DFT results

Ru [P63/mmc], adsorbed atomic F on the (0001) surface, unreconstructed, with the B step (close-packed, with a triangular microfacet), on the vicinal (01-19) surface with terraces 10.5 Å wide on average, between A and B steps in turn, one F per 8.1 Å of step, with F at the step, bonded to 2 Ru of the step's edge; DFT-PBEsol; Δz above the unrelaxed step-edge atoms 1.32 Å; lateral offset from the unrelaxed step edge toward the lower terrace 0.59 Å; d_min(F-Ru) 2.07 Å
Pt (platinum) [Fm-3m], adsorbed H* on the (111) facet, hcp-hollow adsorption of H at a close-packed step (type B, triangular microfacet), binding to 1 Pt in the edge row and 2 in the terrace, H–H spacing 8.3 Å along the step, unreconstructed vicinal (332) with 12.8 Å terraces; DFT-PBEsol; Δz above the unrelaxed step-edge atoms 0.93 Å; lateral offset from the unrelaxed step edge toward the lower terrace -1.72 Å; d_min(H-Pt) 1.84 Å
Mo (molybdenum) [Im-3m], silver impurity atom on the (110) facet, Ag incorporated in the step-edge row by replacing one Mo, Ag–Ag spacing 8.1 Å along the step, steps running along [1-11] between 11.5 Å terraces on non-reconstructed vicinal (5 4 -1); DFT-PBEsol; Δz above the unrelaxed step-edge atoms 0.10 Å; lateral offset from the unrelaxed step edge toward the lower terrace 0.01 Å; d_min(Ag-Mo) 2.79 Å
Ag (elemental silver) [Fm-3m], adsorbed S* on the (111) facet, non-reconstructed (332) vicinal, 13.2 Å terraces separated by close-packed type-B steps with triangular microfacets, S occupying fcc step sites 8.6 Å apart along the step, each binding 2 Ag on the step edge and 1 in the terrace; DFT-PBEsol; Δz above the unrelaxed step-edge atoms 1.58 Å; lateral offset from the unrelaxed step edge toward the lower terrace -0.78 Å; d_min(S-Ag) 2.39 Å